First-principles data

Crystal; Space group; System; Theory; Remark; Result; measured
Cd₂Pt₂VCr; Cm; -; DFT (PBE); -; formation energy 0.1 eV per atom; -
NaRbHI; P4mm; -1% uniaxial strain along [001]; PBE+D3(BJ); -; theoretical min. direct gap 3.697 eV; -
AlGaP₂; P3m1; P3m1 order with 38% unlike pairs; RPBE; -; atomic volume 22 A^3/atom; -
Al₄AsP₃; P4̄3m; +0.75% biaxial strain in the (111) plane; MACE-MPA-0 (machine-learned potential); -; lowest optical phonon frequency at Γ (imaginary shown as negative) 127.1 1/cm; -
Ni3SnBi; P-6m2; -; MACE-MPA-0 (machine-learned potential); -; formation energy 0.0 eV per atom; -
Zn₂CdMgO₄; P3m1; +2% biaxial strain in the (11-20) plane; DFT (PBE); -; electron effective mass 0.17 m₀; -
Ta2CN; P-6m2; -; optB88-vdW; doubtful: it includes the strain energy of another functional's geometry; energy relative to the Imm2 ordering with 62% unlike pairs -6.337 meV per atom; -
GaP; P63mc; on the lattice of GaAs; DFT (PBE); -; bulk modulus B0 39 GPa; unstrained GaP (F-43m): bulk modulus 89.8 GPa (adiabatic, ultrasonic)